Calculated properties

Task: estimate the G0W0@ωB97X-D3(BJ)//ωB97X-D3(BJ) result for gaseous Mg(EtCp)(NH2) (name: amido(ethylcyclopentadienyl)magnesium) (remark: not checked against measurements).
Answer: ionisation energy of occupied level 2, counted from the highest, degenerate levels grouped 8.6 eV, ionisation energy of occupied level 3, counted from the highest, degenerate levels grouped 8.8 eV, ionisation energy of occupied level 4, counted from the highest, degenerate levels grouped 11.8 eV, ionisation energy of occupied level 5, counted from the highest, degenerate levels grouped 12.3 eV, ionisation energy of occupied level 6, counted from the highest, degenerate levels grouped 12.9 eV and ionisation energy of occupied level 7, counted from the highest, degenerate levels grouped 13.2 eV

Q: What does G0W0@ωB97X-D3(BJ)//ωB97X-D3(BJ) give for gaseous ZnMe(NEt2) (name: (diethylamido)(methyl)zinc) (remark: not checked against measurements)?
A: The ionisation energy of occupied level 2, counted from the highest, degenerate levels grouped is 10.1 eV, the ionisation energy of occupied level 3, counted from the highest, degenerate levels grouped is 11.4 eV, the ionisation energy of occupied level 4, counted from the highest, degenerate levels grouped is 12.0 eV, the ionisation energy of occupied level 5, counted from the highest, degenerate levels grouped is 12.2 eV, the ionisation energy of occupied level 6, counted from the highest, degenerate levels grouped is 13.1 eV and the ionisation energy of occupied level 7, counted from the highest, degenerate levels grouped is 13.6 eV.

Q: What does G0W0@ωB97X-D3(BJ)//ωB97X-D3(BJ) give for gaseous MgEtCl (name: chloro(ethyl)magnesium) (remark: not checked against measurements)?
A: The ionisation energy of occupied level 2, counted from the highest, degenerate levels grouped is 11.3 eV, the ionisation energy of occupied level 3, counted from the highest, degenerate levels grouped is 12.4 eV, the ionisation energy of occupied level 4, counted from the highest, degenerate levels grouped is 12.5 eV, the ionisation energy of occupied level 5, counted from the highest, degenerate levels grouped is 12.8 eV, the ionisation energy of occupied level 6, counted from the highest, degenerate levels grouped is 14.5 eV and the ionisation energy of occupied level 7, counted from the highest, degenerate levels grouped is 15.1 eV.

Task: estimate the G0W0@ωB97X-D3(BJ)//ωB97X-D3(BJ) result for gaseous InEtCl2 (name: dichloro(ethyl)indium) (remark: not checked against measurements).
Answer: ionisation energy of occupied level 2, counted from the highest, degenerate levels grouped 11.3 eV, ionisation energy of occupied level 3, counted from the highest, degenerate levels grouped 11.8 eV, ionisation energy of occupied level 4, counted from the highest, degenerate levels grouped 12.2 eV, ionisation energy of occupied level 5, counted from the highest, degenerate levels grouped 13.4 eV, ionisation energy of occupied level 6, counted from the highest, degenerate levels grouped 13.8 eV and ionisation energy of occupied level 7, counted from the highest, degenerate levels grouped 14.3 eV